| compound | symmetry | case | theory | remark | ∫(ρ↑ − ρ↓) dV over the atom's Voronoi cell [electrons] |
|---|---|---|---|---|---|
| HfO2 | Pca21 | Sr on Hf's site next to a vacancy of O, charge +1, spin 1/2, on the O site with 3 Hf at a mean 2.10 Å, about C1 symmetry, nucleus: Hf with 7 O at 2.05 to 2.26 Å, 2.08 Å from the atom with the most spin | DD-PBE0 on HSE06 geometries | this charge is never the stable one; the electron may be partly the host's own | -0.013 |